* bare (100) face of germanium (asymmetric dimers, p(2×2) periodicity) versus noncrystalline SiO2 carrying 4.1 OH groups per square nanometre, initial uptake of SnCl4 with no inhibitor, p_precursor = 10 Pa: transition-state theory on r2SCAN+rVV10 (no better than guessing on published processes) (remark: this method missed its lab check on sticking probabilities; first steps on ideal surfaces, not a film's selectivity; one patch of a glass that a learned potential made; the slab has a lower form; this approach missed its lab check on selectivity; uptake on SiO2 may be too low; uptake on bare Ge may be too high) log10 R_uptake(bare Ge) − log10 R_uptake(SiO2) at 250 °C 4.3, log10 R_uptake(bare Ge) − log10 R_uptake(SiO2) at 400 °C 4.3, log10 R_uptake(bare Ge) − log10 R_uptake(SiO2) at 550 °C 4.2